{"formula": "tetragonal SrTiO3", "sg": "#140", "case": "Cd substituting for Ti, total magnetic moment 1 μB for q = +1 and 0 μB for q = 0, metastable configuration at q = 0", "xc": "HISS", "remark": "depends on the cell's size; may include a distortion of the host itself; from an extrapolated curve; such barriers missed their lab check, and real ones can be far lower", "Marcus capture barrier (electron capture at charge +1) [eV]": 0.46, "classical capture barrier from the configuration-coordinate curves (hole capture at charge 0) [eV]": 0.08, "Marcus capture barrier (hole capture at charge 0) [eV]": 0.09}
{"formula": "RuAl(110), Al/Ru-terminated: C2H6* → 2 CH3*", "xc": "r²SCAN+rVV10//rev-vdW-DF2", "remark": "the same calculation in rev-vdW-DF2 missed its lab check; only an estimate, as no saddle converged; the slab's lower magnetic state isn't used", "activation barrier from the adsorbed reactant [eV]": 2.23, "energy of the transition state relative to the gas-phase reactant [eV]": 1.78}
{"formula": "aqueous [TeO(C2H3O2)2(OH)3]⁻ ion", "case": "octahedral, singlet, ligand bound by 2 carboxyl O; ligand, in any protonation state: acetate", "xc": "B3LYP-D4/C-PCM with no outer waters", "highest harmonic wavenumber [cm-1]": 3734}
{"formula": "aqueous cleavage of the Si-O bond of Si-OH at a corner of the cube Si8O12, whose other corners bear H (a cluster model of SiO2) by H3PO4", "case": "3 additional explicit water molecules, 1 M etchant, associative mechanism", "xc": "B3LYP-D4/C-PCM", "remark": "this method missed its lab check; a structure keeps a stray imaginary mode; the vibrations don't confirm a saddle", "Gibbs energy rise at 25 °C (between the two points that set ωB97M-V's barrier) [kJ/mol]": 70.0}
{"formula": "Ti", "sg": "P63/mmc", "case": "interstitial P, most stable site, P next to 6 Ti", "xc": "r²SCAN", "vibrational energy ħω of P in the fixed host (lowest of three modes) [meV]": 47, "vibrational energy ħω of P in the fixed host (middle of three modes) [meV]": 47, "vibrational energy ħω of P in the fixed host (highest of three modes) [meV]": 52}
{"formula": "the gas-phase abstraction Rh(MeCp)(chd) + F → Rh(cyclo[CH2CHCHCHCHCH])(MeCp) + HF", "case": "chd: 1,3-cyclohexadiene", "xc": "PBE0-D3(BJ)//ωB97X-D3(BJ)", "remark": "the same calculation in ωB97M-V missed its lab check on transition metals' reaction enthalpies", "reaction enthalpy at 298 K [kJ/mol]": -213.3}
{"formula": "β-Si3N4(0001) with 6.0 NH2 and 6.0 NH per nm²", "case": "reaction N-AlMe(OiPr)* + N2H4 → N-Al(OiPr)(NHNH2)* + CH4 (co-reactant's ligand exchange; following N-H* + AlMe2(OiPr) → N-AlMe(OiPr)* + CH4; the grafted Al is bonded to one N and two NH2 of the surface), 1.50 nm² cell", "xc": "r²SCAN+rVV10", "length of the new Al-N bond in the product [Å]": 1.87, "length of the new H-N bond in the product [Å]": 1.02}
{"formula": "otherwise H-saturated Ge(110) surface", "case": "band of the antisymmetric B-H stretch of BH2 bonded to Ge (one mode per cell) at the reacting site after the step BH3(g) → BH2* + H* (at two bonded surface atoms (bare Ge and bare Ge)), slab model with a cell area of 1.4 nm²", "xc": "r²SCAN+rVV10", "remark": "the product may have lower forms", "harmonic wavenumber [cm-1]": 2677, "anharmonic wavenumber (Morse estimate) [cm-1]": 2577, "harmonic wavenumber with D in place of H [cm-1]": 2003}
{"formula": "thermal atomic layer deposition of MoSi2 from MoBr4 followed by Si2H6 on the Mo/Si-terminated (110) surface of tetragonal MoSi2", "case": "doses: 10 Pa for 2 s then 100 Pa for 10 s, with 5 s purges", "xc": "a mean-field microkinetic model on optB88-vdW//rev-vdW-DF2 (worse than guessing on published processes)", "remark": "this model missed its lab check; growth from the precursor alone may be false; self-limited growth", "net Mo growth per cycle (300 °C) [atoms/nm²]": 10, "net Si growth per cycle (300 °C) [atoms/nm²]": 21}
{"formula": "InP", "case": "complex formed by a P-on-In antisite defect and a P-on-In antisite defect, ground-state structure at each charge state q", "xc": "DD-r²SCAN", "lowest principal value of the elastic dipole (positive if it expands the crystal) (charge 0) [eV]": -20.4, "middle principal value of the elastic dipole (positive if it expands the crystal) (charge 0) [eV]": -11.1, "highest principal value of the elastic dipole (positive if it expands the crystal) (charge 0) [eV]": -0.8}
{"formula": "AlN", "case": "complex formed by Sc substituting for Al and Hf substituting for Al, charge -1, spin 1, about Cs symmetry, nucleus: Sc with 4 N at 2.09 to 2.15 Å, part of the defect, 2.79 Å from the atom with the most spin", "xc": "PBEsol on HSE06 geometries", "net spin on the atom (in its Voronoi cell) [electrons]": 0.528}
{"formula": "Cl occupying the oxygen site in amorphous 1:3:2 In-Ga-Zn oxide", "case": "O site, original bond lengths 1.82 Å (Ga) and 1.99, 2.00, 2.02 Å (Zn)", "xc": "HSE", "remark": "a learned potential made the glass; not checked against measurements; one site in one model", "Fermi level, counted upwards from the conduction band minimum, at which the ion takes two electrons and parts into a neutral O vacancy and a distant ion (charge +1) [eV]": -0.08}
{"formula": "ZnO", "case": "complex formed by Sn substituting for Zn and N substituting for O, ground-state structure at each charge state q", "xc": "HSE", "remark": "not checked against measurements", "lowest principal value of the elastic dipole (positive if it expands the crystal) (charge +1, Fermi level at the valence band top) [eV]": 7.2, "middle principal value of the elastic dipole (positive if it expands the crystal) (charge +1, Fermi level at the valence band top) [eV]": 8.8, "highest principal value of the elastic dipole (positive if it expands the crystal) (charge +1, Fermi level at the valence band top) [eV]": 9.1}
{"formula": "SiH3SiHSiH3 adsorbed on a PtSi(011) slab (axes b < a < c), Si-terminated and precovered with 15.8 Si per nm²", "case": "periodic surface cell of 1.58 square nanometres", "xc": "r²SCAN+rVV10//rev-vdW-DF2", "remark": "the same calculation in rev-vdW-DF2 missed its lab check on clean surfaces; the surface itself rearranges; the layer rearranges into a lower form than its reference; the search may have missed a lower arrangement of the layer", "formation energy (against SiH4(g) and H2(g)) [eV]": -1.05, "change in adsorption energy from the clean surface (positive if weaker) [eV]": 0.23}
{"formula": "substitutional Ti on the Co sublattice at the Σ9 (221)[1-10] symmetric tilt boundary of CaF2-type CoSi2", "case": "1 solute atom per 1.27 nm²", "xc": "GGA-PBEsol", "remark": "not checked against measurements; the solute relaxes over 1 Å off that site", "segregation energy from its most stable form, off the lattice sites beside an empty Co site, in bulk CoSi2 (negative if bound) (most stable site) [eV]": -2.19}
{"formula": "sapphire (Al2O3)", "case": "complex formed by H in an interstitial position and C substituting for O, total magnetic moment 1 μB for q = +2 and 0 μB for q = +1, metastable configuration at q = +2", "xc": "r²SCAN", "remark": "one charge is never the lowest (negative U)", "mass-weighted displacement ΔQ between the charge states (+2/+1) [amu^½ Å]": 1.81, "largest displacement of an atom between the charge states (+2/+1) [Å]": 0.45}
{"formula": "H_i close to the Si(111)–SiO2 boundary", "case": "d = 3.4 Å from interface 1 into a-SiO2, bonding: 1 O (q = +1), 1 Si (q = -1)", "xc": "HSE", "remark": "one site in one model; its rebonding leaves an atom further out short of a bond; the H stays a proton, with its electrons on the stack's own atoms", "net spin moment (charge state 0) [μB]": 1, "length of the H atom's shortest bond, to O (charge state 0) [Å]": 0.965, "intrinsic atomic orbital (IAO) charge of the H atom (charge state 0) [e]": 0.40, "largest Hirshfeld spin of one atom, on Si (charge state 0) [μB]": 0.51}
{"formula": "wurtzite-structured ZnO(0001) thin film with cobalt (0001) top and bottom electrodes shorted together", "case": "thickness 8 cation planes, hcp Co electrodes strained to the film's lattice, abrupt monodomain model", "xc": "r²SCAN+rVV10", "remark": "not checked against measurements", "mean out-of-plane polar cation-anion offset in the bulk [Å]": 0.63}
{"formula": "CoSi", "sg": "#198", "case": "randomly distributed O interstitials, 6.2 defects per 100 lattice sites, initialized ferromagnetically", "xc": "GGA-PBEsol", "mean size of an atom's magnetic moment [μB]": 0.01, "largest size of an atom's magnetic moment [μB]": 0.44}
{"formula": "4H-SiC", "case": "complex formed by Sc substituting for Si and P substituting for Si, 4H polytype, 0 charge state, C1 symmetry", "xc": "r²SCAN", "mean distance from P to 2 C neighbours (for the defect's P) [Å]": 1.778, "net spin moment [μB]": 0}
{"formula": "amorphous oxide with a metal composition of In:Ga:Zn = 3:1:1", "case": "O atom (bonded to 3 In and 1 Zn; 3.07 Å from the defect) at an O vacancy holding one H (charge +1; as H on metal; the missing O was bonded to 3 In and 1 Zn; nearest metals In at 2.1 Å, In at 2.2 Å, Zn at 2.2 Å, In at 2.4 Å and Ga at 2.9 Å)", "xc": "r²SCAN", "remark": "such values missed their lab check; a learned potential made the glass; the sign means little, as η is near 1", "quadrupole coupling C_Q of ¹⁷O [MHz]": 2.29, "field-gradient asymmetry η": 0.90}
{"formula": "hexagonal La2O3", "case": "Sb substituting for La, total magnetic moment 0 μB for q = +2 and 1 μB for q = +1, metastable configuration at q = +2", "xc": "DD-r²SCAN", "remark": "one charge is never the lowest (negative U)", "mass-weighted displacement ΔQ between the charge states (+2/+1) [amu^½ Å]": 4.28, "largest displacement of an atom between the charge states (+2/+1) [Å]": 0.37}
{"formula": "non-crystalline In-Ga oxide of metal composition In:Ga = 1:2", "case": "O atom (neighbours Ga at 1.82 Å (which has 4 O), In at 2.21 Å (7 O), In at 2.22 Å (5 O); 2.97 Å from the defect) at an O vacancy (charge 0; the missing O was bonded to 1 In and 2 Ga; nearest metals In at 1.7 Å, Ga at 1.8 Å, Ga at 2.8 Å, Ga at 3.1 Å and In at 3.3 Å), 1 eV broadening, energies calibrated against the measured ZnO peak", "xc": "LAK with a full core hole on r²SCAN geometries", "remark": "such values missed their lab check; a learned potential made the glass; includes a lasting rearrangement of the glass", "onset of the O K-edge absorption (where the cross-section reaches 0.25 Mb) [eV]": 531.68, "centroid of the O K-edge absorption (over 528 to 548 eV) [eV]": 538.44, "peak energy of the O K-edge absorption (1st of 6 peaks) [eV]": 533.3, "peak energy of the O K-edge absorption (2nd of 6 peaks) [eV]": 535.1, "peak energy of the O K-edge absorption (3rd of 6 peaks) [eV]": 537.0, "peak energy of the O K-edge absorption (4th of 6 peaks) [eV]": 539.5}
{"formula": "reaction MoH2Cp2* → MoH2(Cp)* + (Cp)* on Mo(110) precovered with 1.7 (Cp) per nm²", "case": "periodic surface cell of 1.75 square nanometres", "xc": "RPBE//rev-vdW-DF2", "remark": "the clean surface was searched harder than the layer", "energy of the transition state less that on the clean surface, both relative to the gas [eV]": 1.06}
{"formula": "N(ads) on the Al-terminated (100) face of NiAl", "case": "weakest-bound of 3 N_ads per cell (4.5 nm⁻²), lowest-energy site, the rest coadsorbed", "xc": "rev-vdW-DF2", "largest displacement of a host atom (in the cell, from all its N atoms together) [Å]": 0.29, "strain energy of the host lattice (in the cell, from all its N atoms together) [eV]": 0.36}
{"formula": "GaP", "case": "Tc substituting for Ga, ground-state structure at each charge state q", "xc": "HSE", "remark": "not checked against measurements", "lowest principal value of the elastic dipole (positive if it expands the crystal) (charge -1, Fermi level at the valence band top) [eV]": -3.0, "middle principal value of the elastic dipole (positive if it expands the crystal) (charge -1, Fermi level at the valence band top) [eV]": -3.0, "highest principal value of the elastic dipole (positive if it expands the crystal) (charge -1, Fermi level at the valence band top) [eV]": 1.8}
{"formula": "HfO2(001) (monoclinic, hydroxylated, bridging OH at 7.6 nm⁻²)", "case": "O atom (in C9H21O3Ti; bonded to C and Ti, and to Hf of the surface) of the adsorbed product of the step O-H* + Ti(OiPr)4 → O-Ti(OiPr)3* + iPrOH, adsorption density 0.95 nm⁻²", "xc": "r²SCAN ΔSCF on r²SCAN+rVV10 geometries", "remark": "its lab check passed, but had no case like this; the product may have lower forms", "core-level O 1s binding energy (from the vacuum level of the adsorbate-free surface, calibrated to one measured line) [eV]": 536.33, "core-level O 1s binding-energy shift (relative to the substrate's own line) [eV]": 1.03, "initial-state part of the O 1s shift (relative to the substrate's own line) [eV]": 0.62, "final-state (screening) part of the O 1s shift (relative to the substrate's own line) [eV]": 0.41}
{"formula": "WSi2", "sg": "I4/mmm", "case": "Si on W's site paired with one W vacancy", "xc": "GGA-PBEsol", "remark": "the same calculation in r2SCAN missed its lab check on diffusion in compounds; may not be converged with the cell's size", "effective formation energy (stoichiometric crystal at 300 °C) [eV]": 5.45}
{"formula": "uncharged 180° domain wall in an SnS-type monolayer of Ge2SSe (Ge and S above, Ge and Se below)", "case": "wall initially placed between two atomic rows, two walls per 6-cell supercell", "xc": "DFT-LDA", "remark": "not checked against measurements; the wall may be at a saddle, and functionals differ widely", "wall energy (negative if stripes are preferred) [meV/Å]": 40.24, "peak polar displacement between the walls as a share of the uniform layer's": 0.80}
{"formula": "the reaction CH3OH* → CH3* + OH* on Ru(10-15) precovered with 2.4 Me-amd per nm²", "case": "1.69 nm² cell, Me-amd: N,N'-dimethylacetamidinate", "xc": "r²SCAN+rVV10//rev-vdW-DF2", "remark": "the same calculation in rev-vdW-DF2 missed its lab check on clean surfaces' barriers; the clean surface was searched harder than the layer; the clean surface's cell may differ in width", "energy of the transition state less that on the clean surface, both relative to the gas [eV]": 0.51}
{"formula": "non-crystalline In-Zn oxide of metal composition In:Zn = 1:3", "case": "O atom (bonded to 1 In and 3 Zn; 3.54 Å from the defect) at interstitial H (charge +1; as a hydroxyl; nearest metals Zn at 2.4 Å, Zn at 2.5 Å, In at 2.6 Å, In at 2.7 Å and In at 2.7 Å)", "xc": "LAK on r²SCAN geometries", "remark": "such values missed their lab check; a learned potential made the glass", "quadrupole coupling C_Q of ¹⁷O [MHz]": -1.18}
{"formula": "ZnSe", "case": "Re substituting for Zn, chemical potentials referenced to the elemental phases", "xc": "r²SCAN with HSE06 band edges", "remark": "not checked against measurements", "formation energy with Fermi level in mid gap [eV]": 4.34, "most stable charge with Fermi level in mid gap [e]": 1}